Crystal & Space group & Functional & Shear modulus [GPa] & Young's modulus [GPa] \\
\hline
Fe₆GeTe₄Se₄ & C222 & r²SCAN & 12 & 30 \\
Ba₁₁CdTe₄O₂₄ & I4₁/a & r2SCAN+rVV10 & 44 & 116 \\
Dy₆MgSc₂HfS₁₄ & Pm & r2SCAN+rVV10 & 47 & 119 \\
Li₄WO₅ & P1̄ & r2SCAN+U & 61 & 151 \\
Ge₃₁Si & I4̄3m & r²SCAN & 56 & 133 \\
ordered AgBe₃Ga₀.₅Al₀.₅O₅ & Pm & r²SCAN & 93 & 242 \\
InGaSe₃ & Cm & r2SCAN+rVV10 & 18 & 45 \\
TlBiNiMnO₆ & Pc & r²SCAN & 75 & 197 \\
Tl₂MgGeSe₄ & C2/c & r2SCAN+rVV10 & 7 & 20 \\
SrSc2Se4 & P2/m & r2SCAN+rVV10 & 32 & 79 \\
BeGa₂O₄ & I4̄2d & r²SCAN & 72 & 185 \\
Hf6Os5Hg & P4/mmm & GGA-PBEsol & 98 & 253 \\
Ba₂ZnNpO₆ & Fm3̄m & r2SCAN+U & 53 & 140 \\
Ba₂HfNbO₆ & Fm3̄m & r2SCAN+rVV10 & 101 & 257 \\
Zr₃Os₄Al & R3̄m & r²SCAN & 106 & 275 \\
GeAsTe3 & R3m & r2SCAN+rVV10 & 13 & 35 \\
RbCu₂PSe₄ & P3₁21 & r²SCAN & 26 & 64 \\
Ba₂NbO₄ & I4/mmm & r²SCAN & 55 & 143 \\
TiWGe₂Si₂ & F222 & GGA-PBEsol & 107 & 265 \\
BaSr3Mn4O12 & R-3m & r²SCAN & 125 & 306 \\
La2Y2O5 & R-3m & r²SCAN & 56 & 148 \\
TlLa₂I₂ & R3̄m & r²SCAN & 6 & 16 \\
Cm₂Fe₃Ge & R3̄m & r²SCAN & 42 & 110 \\
YAu₂ & I4/mmm & r²SCAN & 39 & 105 \\